{"formula": "La8As5P", "sg": "I-4", "xc": "r2SCAN+SOC", "heat of formation [eV/atom]": -1.54}
{"formula": "MoPdRh7", "sg": "Imm2", "xc": "r2SCAN-L", "density of electronic states g(E) within roughly 0.4 eV on either side of the Fermi level [states/eV per atom]": 1.024}
{"formula": "RhPd", "sg": "P3m1", "xc": "N12-SX", "density of electronic states g(E) within roughly 0.2 eV on either side of the Fermi level [states/eV per atom]": 0.991, "⟨vF⟩ [10⁵ m/s]": 4.816}
{"formula": "Ca3PdAl3Ge2", "sg": "P31m", "case": "gallium-on-germanium substitution, 1 in 6", "xc": "PBEsol", "substitution energy E_sub [eV]": 0.70}